Na2HfWO6 [R-3, No. 148] | r2SCAN meta-GGA (remark: doubtful: two programs disagree under PBEsol) | lowest optical phonon frequency at Γ (imaginary shown as negative) -31.19 cm-1
Ni4Au [R-3m, No. 166], pressurized to 2 GPa | CHGNet 0.3.0 (machine-learned potential) | lowest optical phonon frequency at Γ (imaginary shown as negative) 18.28 cm-1
β1-Ni3Si | GFN1-xTB (tight binding) | lowest optical phonon frequency at Γ (imaginary shown as negative) -41.39 cm-1
paramontroseite VO2, -1.2% equibiaxial strain in (010) | SevenNet-0 (machine-learned potential) (remark: doubtful: it relaxed to a cell whose proportions differ from the given one's by over 8%) | lowest optical phonon frequency at Γ (imaginary shown as negative) 44.68 cm-1
Na2PdS2 [Cmc2_1, No. 36] | r2SCAN meta-GGA | lowest optical phonon frequency at Γ (imaginary shown as negative) 35.00 cm-1
IrPt2Al2 [P-3m1, No. 164] | HSE06 hybrid DFT | lowest optical phonon frequency at Γ (imaginary shown as negative) 125.1 cm-1
NaO2Cl [C2/c, No. 15], +1% [001] uniaxial strain | r2SCAN+D3(BJ) | lowest optical phonon frequency at Γ (imaginary shown as negative) 82.10 cm-1 | orientationally averaged electronic relative permittivity εr,∞ 2.596 | long-wavelength refractive index n∞ averaged over polarisation directions 1.611
KNaAsH [P3m1, No. 156] | r2SCAN meta-GGA | lowest optical phonon frequency at Γ (imaginary shown as negative) 62.18 cm-1 | orientationally averaged electronic relative permittivity εr,∞ 4.627 | long-wavelength refractive index n∞ averaged over polarisation directions 2.151
ordered In0.75Ga0.25Sb0.25As0.75 [R3m, No. 160] | DFT (PBEsol) | lowest optical phonon frequency at Γ (imaginary shown as negative) 33.25 cm-1
VMo2W3 [P4/mmm, No. 123], fixed VNb2W3 cell | DFT (PBEsol) | lowest optical phonon frequency at Γ (imaginary shown as negative) 87.98 cm-1
ordered Sc0.25In0.25Al0.5N [P-4m2, No. 115] | DFT (PBEsol) | lowest optical phonon frequency at Γ (imaginary shown as negative) 116.1 cm-1 | orientationally averaged electronic relative permittivity εr,∞ 5.979 | isotropic average of the lattice thermal conductivity tensor at 300 K 59.23 W/(m·K) | κph(300 K) perpendicular to the c axis 76.74 W/(m·K) | lattice thermal conductivity κL along c at 300 K 24.20 W/(m·K) | direction-averaged lattice contribution to the thermal conductivity at 300 K with every element isotopically pure 59.44 W/(m·K)
RbKHgP [P6_3mc, No. 186] | PET-OMat-S (machine-learned potential) | lowest optical phonon frequency at Γ (imaginary shown as negative) 30.69 cm-1
ordered Mg0.5Hg0.25Zn0.25Te [Pmm2, No. 25], fixed Cd2HgZnTe4 cell | DFT (PBEsol) | lowest optical phonon frequency at Γ (imaginary shown as negative) 26.07 cm-1
Li2RaGeSe4 [I-42m, No. 121], -1.6% equibiaxial strain in (001) | DFT (PBEsol) | lowest optical phonon frequency at Γ (imaginary shown as negative) 50.47 cm-1
ordered Sn0.5Ge0.5Se2 [C2/m, No. 12], +1.5% equibiaxial strain in (100) | rVV10 | lowest optical phonon frequency at Γ (imaginary shown as negative) 54.87 cm-1
Rb2TlPO4 [I-42m, No. 121] | SevenNet-l3i5+D3(BJ) (machine-learned potential) | lowest optical phonon frequency at Γ (imaginary shown as negative) -60.92 cm-1
γ-Sr2GeSe4, -0.75% equibiaxial strain in (001) | r2SCAN meta-GGA | lowest optical phonon frequency at Γ (imaginary shown as negative) 37.25 cm-1 | orientationally averaged electronic relative permittivity εr,∞ 5.454 | long-wavelength refractive index n∞ averaged over polarisation directions 2.335
LaSeO3Cl [P2_1/m, No. 11] | r2SCAN meta-GGA | lowest optical phonon frequency at Γ (imaginary shown as negative) 36.30 cm-1
Nb5VMo2 [C2], -4.5% uniaxial strain along [100] | PET-OMat-S (machine-learned potential) | lowest optical phonon frequency at Γ (imaginary shown as negative) 141.6 cm-1
CsAcF4 [P4/mmm] | DFT (PBEsol) | lowest optical phonon frequency at Γ (imaginary shown as negative) 62.97 cm-1 | orientationally averaged electronic relative permittivity εr,∞ 2.400 | long-wavelength refractive index n∞ averaged over polarisation directions 1.549 | refractive index difference ne − no -0.011
SrTiSi2O7 [Cmcm, No. 63] | r2SCAN+D3(BJ) | lowest optical phonon frequency at Γ (imaginary shown as negative) 74.94 cm-1 | orientationally averaged electronic relative permittivity εr,∞ 3.098 | long-wavelength refractive index n∞ averaged over polarisation directions 1.760
ordered ZnSe0.2Te0.8 [Imm2, No. 44] | DFT (PBEsol) | lowest optical phonon frequency at Γ (imaginary shown as negative) 43.02 cm-1
CaInN [P4/nmm, No. 129] | r2SCAN meta-GGA | lowest optical phonon frequency at Γ (imaginary shown as negative) 105.0 cm-1
W2TiSiC4 [P3m1, No. 156], +2% equibiaxial strain in (0001) | DFT (PBEsol) | lowest optical phonon frequency at Γ (imaginary shown as negative) 64.89 cm-1